DFT results

francium lithium vanadium oxide Fr$_{2}$LiVO$_{4}$ (Cmc2$_{1}$)
functional: hybrid DFT (HSE06)
computed E$_{gap}$: 5.57 eV

tin tungsten oxide SnWO$_{4}$ (Cc)
functional: DFT (r2SCAN)
net spin moment: 0.00 μB per atom

BaBe2N2 (I4/mcm)
functional: DFT (r2SCAN)
volume: 13.4 Å³/atom

YInS2 (R-3m)
functional: DFT (r2SCAN)
pressure coefficient of the mean refractive index: 34.44 10⁻³ per GPa
largest stress-optical coefficient: 38.98 per TPa
maximum M$_{2}$ (longitudinal acoustic mode): 62.66 10⁻¹⁵ s³/kg
maximum Brillouin figure of merit n⁷p²/(ρv): 3925.7 10⁻⁹ m² s/kg